{"formula": "ZnInGaO4 (indium gallium zinc oxide)", "sg": "R3m, #160", "case": "La dopant on an In site, ordered model, neutral, 1e20 defects/cm³", "xc": "r2SCAN + T-matrix and Boltzmann transport", "remark": "this method missed its lab check; the real, disordered material conducts heat much less well", "average inverse relaxation time for phonon-defect scattering at 0.5 THz (mass term only) [ns⁻¹]": 0.00068, "average inverse relaxation time for phonon-defect scattering at 1 THz (mass term only) [ns⁻¹]": 0.011, "average inverse relaxation time for phonon-defect scattering at 1.5 THz (mass term only) [ns⁻¹]": 0.069, "average inverse relaxation time for phonon-defect scattering at 2 THz (mass term only) [ns⁻¹]": 0.28, "average inverse relaxation time for phonon-defect scattering at 3 THz (mass term only) [ns⁻¹]": 5.6, "average inverse relaxation time for phonon-defect scattering at 4 THz (mass term only) [ns⁻¹]": 5.5}